DFT results

hydroxylated α-cristobalite SiO2(101) (4.9 single silanols/nm²), reaction aniline → NHPh* + H* (by N-H scission, opening one of the surface's Si-O bonds), 1.63 nm² slab cell, gas phase at 10 Pa by transition-state theory on HSE06-D3(BJ)//r²SCAN+rVV10 (remark: r2SCAN+rVV10 missed its lab check on sticking probabilities; with estimated vibrations) → log10 of the rate constant from the adsorbed state in s⁻¹ at 250 °C -7.6
amorphous Si3N4 film surface with NH2 and NH site densities of 4.3 and 4.3 nm⁻², respectively, reaction N-[C2H6ClSi]* + MoCl5 → N-MoCl4* + [C2H6ClSi]Cl at a full inhibitor layer of dichlorodimethylsilane (bound by SiMe2Cl2 + H* → SiC2H6Cl* + HCl; 2.6 per nm²), less one molecule per cell,, 1.16 nm² slab cell, gas phase at 10 Pa by transition-state theory on rev-vdW-DF2//r²SCAN+rVV10 (remark: not checked against measurements; a structure isn't fully relaxed; from a constrained structure, not a true saddle; its edge-sharing tetrahedra may be unusually reactive; one patch of a glass that a learned potential made; the slab has a lower form; with estimated vibrations) → log10 of the rate constant from the adsorbed state in s⁻¹ at 400 °C -18.9